(100) tetragonal ordered TlAl0.5In0.5Se2 surface (I-42m), 12.0 Å film by rev-vdW-DF2 → ionization potential 5.93 eV
(10-10) rhombohedral ordered Mg0.5Zn0.5O surface (R-3m), 5.2 Å film by PBE0@PBE → ionization potential 5.82 eV
(11-20) trigonal ordered Ga0.5Al0.5BN2 surface (P3m1), 4.3 Å film by RPBE → ionization potential 4.82 eV
AlGa5P6 (Cm), (010) surface, 11.7 Å film by DFT (PBEsol) → ionization potential 5.27 eV
(100) orthorhombic HfO4W surface (Pmn2_1), 6.1 Å film by DFT (PBE) → ionization potential 3.66 eV
(110) zinc-blende boron nitride surface, 7.6 Å film by DFT (PBE) → ionization potential 6.61 eV
GaAlN2 (R3m), (11-20) surface, 6.3 Å film by DFT (PBEsol) → ionization potential 5.82 eV
Li2HCl (R-3m), (10-10) surface, 5.8 Å film by DFT (PBEsol) → ionization potential 5.52 eV
In3PAs2 (P3m1), (11-20) surface, 6.5 Å film by PBE+D3(BJ) → ionization potential 4.94 eV
(110) monoclinic gallium oxide surface, 12.0 Å film by DFT (PBE) → ionization potential 6.84 eV
(100) rutile-type zirconia surface, 4.9 Å film by HSE06@PBE → ionization potential 8.81 eV
(11-20) rhombohedral ordered PbS0.5Se0.5 surface (R-3m), 4.2 Å film by DFT (PBEsol) → ionization potential 4.83 eV
(010) monoclinic N2OSiTi surface (Cc), 5.8 Å film by PW91 → ionization potential 5.10 eV
zinc-blende BP (F-43m), (110) surface, 19.2 Å film by HSE06 hybrid DFT → ionization potential 5.93 eV
ordered InTe0.5S0.5, ultrathin sheet by r2SCAN+D3(BJ) (remark: doubtful) → ionization potential 5.85 eV
orthorhombic NaBiS2 (sodium bismuth sulfide) (Fdd2), (010) surface, 8.7 Å film by HSE06@PBE → ionization potential 5.02 eV